Computed values

compound & symmetry & system & method & remark & result \\
\hline
Ca2MgPd2 & Immm & (111) top surface, current in that plane and perpendicular to [1-10], single crystal with fully diffuse surfaces & r²SCAN + a Boltzmann size-effect model & not checked against measurements; its bulk resistivity comes from a calculation that missed its lab check & thin-film resistivity at 295 K (5 nm thick) 24.6 μΩ cm; thin-film resistivity at 295 K (10 nm thick) 16.9 μΩ cm; thin-film resistivity at 295 K (20 nm thick) 12.6 μΩ cm \\
CrB-type HfAl & Cmcm & (101) top surface, current in that plane and perpendicular to [10-1], single crystal with fully diffuse surfaces & r²SCAN + a Boltzmann size-effect model & not checked against measurements; its bulk resistivity comes from a calculation that missed its lab check & thin-film resistivity at 295 K (5 nm thick) 69.2 μΩ cm; thin-film resistivity at 295 K (10 nm thick) 56.0 μΩ cm; thin-film resistivity at 295 K (20 nm thick) 49.5 μΩ cm \\
tetragonal diplatinum silicide & - & (100)-oriented single crystal, current direction [010], completely diffuse boundary scattering at the surfaces & r²SCAN + a Boltzmann size-effect model & not checked against measurements; its bulk resistivity comes from a calculation that missed its lab check & thin-film resistivity at 295 K (5 nm thick) 16.7 μΩ cm; thin-film resistivity at 295 K (10 nm thick) 11.6 μΩ cm; thin-film resistivity at 295 K (20 nm thick) 8.53 μΩ cm \\
Ni2ZnGe & Fm-3m & (111) single crystal, in-plane transport perpendicular to [10-1], fully diffuse surface scattering (p = 0) & r²SCAN + a Boltzmann size-effect model & not checked against measurements; its bulk resistivity comes from a calculation that missed its lab check & thin-film resistivity at 295 K (5 nm thick) 21.8 μΩ cm; thin-film resistivity at 295 K (10 nm thick) 18.0 μΩ cm; thin-film resistivity at 295 K (20 nm thick) 16.0 μΩ cm \\
Ti2PbC MAX phase & - & (10-11) single crystal, in-plane transport perpendicular to [-12-10], fully diffuse surface scattering (p = 0) & r²SCAN + a Boltzmann size-effect model & not checked against measurements; its bulk resistivity comes from a calculation that missed its lab check & thin-film resistivity at 295 K (5 nm thick) 89.8 μΩ cm; thin-film resistivity at 295 K (10 nm thick) 72.8 μΩ cm; thin-film resistivity at 295 K (20 nm thick) 63.9 μΩ cm \\
CaCu5-type SrCu5 & P6/mmm & (0001)-oriented single crystal, current direction [11-20], completely diffuse boundary scattering at the surfaces & r²SCAN + a Boltzmann size-effect model & not checked against measurements; its bulk resistivity comes from a calculation that missed its lab check & thin-film resistivity at 295 K (5 nm thick) 23.4 μΩ cm; thin-film resistivity at 295 K (10 nm thick) 18.8 μΩ cm; thin-film resistivity at 295 K (20 nm thick) 16.1 μΩ cm \\
Au & Fm-3m & (110) top surface, current in that plane and perpendicular to [1-10], single crystal with fully diffuse surfaces & r²SCAN + a Boltzmann size-effect model & - & thin-film resistivity at 295 K (5 nm thick) 13.0 μΩ cm; thin-film resistivity at 295 K (10 nm thick) 8.06 μΩ cm; thin-film resistivity at 295 K (20 nm thick) 5.40 μΩ cm \\
AuCu3-type YSn3 & Pm-3m & averaged over orientations, single crystal with fully diffuse surfaces & r²SCAN + a Boltzmann size-effect model & not checked against measurements; its bulk resistivity comes from a calculation that missed its lab check; the phonons aren't converged & thin-film resistivity at 295 K (5 nm thick) 36.8 μΩ cm; thin-film resistivity at 295 K (10 nm thick) 32.2 μΩ cm; thin-film resistivity at 295 K (20 nm thick) 30.0 μΩ cm; thin-film resistivity at 295 K (50 nm thick) 28.8 μΩ cm \\
Ta & Im-3m & (110) top surface, current along [1-11], single crystal with fully diffuse surfaces & r²SCAN + a Boltzmann size-effect model & - & thin-film resistivity at 295 K (5 nm thick) 17.8 μΩ cm; thin-film resistivity at 295 K (10 nm thick) 15.8 μΩ cm; thin-film resistivity at 295 K (20 nm thick) 14.8 μΩ cm \\
half-Heusler MgPtSb & F-43m & grain-boundary-free, perfectly rough surfaces (p = 0), orientationally averaged & r²SCAN with spin–orbit coupling + a Boltzmann size-effect model & not checked against measurements; its bulk resistivity comes from a calculation that missed its lab check & thin-film resistivity at 295 K (5 nm thick) 24.1 μΩ cm; thin-film resistivity at 295 K (10 nm thick) 18.1 μΩ cm; thin-film resistivity at 295 K (20 nm thick) 15.0 μΩ cm; thin-film resistivity at 295 K (50 nm thick) 13.1 μΩ cm \\
YNi2Si2 & I4/mmm & averaged over orientations, single crystal with fully diffuse surfaces & r²SCAN with spin–orbit coupling + a Boltzmann size-effect model & not checked against measurements; its bulk resistivity comes from a calculation that missed its lab check & thin-film resistivity at 295 K (5 nm thick) 29.2 μΩ cm; thin-film resistivity at 295 K (10 nm thick) 23.6 μΩ cm; thin-film resistivity at 295 K (20 nm thick) 20.7 μΩ cm; thin-film resistivity at 295 K (50 nm thick) 19.0 μΩ cm \\
rock-salt TaC & Fm-3m & (001) top surface, current in that plane and perpendicular to [110], single crystal with fully diffuse surfaces & r²SCAN + a Boltzmann size-effect model & not checked against measurements; its bulk resistivity comes from a calculation that missed its lab check; the phonons aren't converged & thin-film resistivity at 295 K (5 nm thick) 25.3 μΩ cm; thin-film resistivity at 295 K (10 nm thick) 23.1 μΩ cm; thin-film resistivity at 295 K (20 nm thick) 22.0 μΩ cm \\
AuCd-type MoIr & - & (111) single crystal, in-plane transport perpendicular to [1-10], fully diffuse surface scattering (p = 0) & r²SCAN + a Boltzmann size-effect model & not checked against measurements; its bulk resistivity comes from a calculation that missed its lab check; the phonons aren't converged & thin-film resistivity at 295 K (5 nm thick) 18.6 μΩ cm; thin-film resistivity at 295 K (10 nm thick) 15.0 μΩ cm; thin-film resistivity at 295 K (20 nm thick) 13.1 μΩ cm \\
CaAg & Cmcm & grain-boundary-free, perfectly rough surfaces (p = 0), orientationally averaged & r²SCAN with spin–orbit coupling + a Boltzmann size-effect model & not checked against measurements; its bulk resistivity comes from a calculation that missed its lab check & thin-film resistivity at 295 K (5 nm thick) 27.2 μΩ cm; thin-film resistivity at 295 K (10 nm thick) 20.0 μΩ cm; thin-film resistivity at 295 K (20 nm thick) 16.0 μΩ cm; thin-film resistivity at 295 K (50 nm thick) 13.6 μΩ cm \\
Zr4Al3 & P6/mmm & (0001)-oriented single crystal, current direction [11-20], completely diffuse boundary scattering at the surfaces & r²SCAN + a Boltzmann size-effect model & not checked against measurements; its bulk resistivity comes from a calculation that missed its lab check & thin-film resistivity at 295 K (5 nm thick) 41.0 μΩ cm; thin-film resistivity at 295 K (10 nm thick) 35.6 μΩ cm; thin-film resistivity at 295 K (20 nm thick) 32.7 μΩ cm \\
HfNi2Si2 & I4/mmm & averaged over orientations, single crystal with fully diffuse surfaces & PBEsol + a Boltzmann size-effect model & not checked against measurements; its bulk resistivity comes from a calculation that missed its lab check & thin-film resistivity at 295 K (5 nm thick) 22.9 μΩ cm; thin-film resistivity at 295 K (10 nm thick) 17.9 μΩ cm; thin-film resistivity at 295 K (20 nm thick) 15.3 μΩ cm; thin-film resistivity at 295 K (50 nm thick) 13.7 μΩ cm \\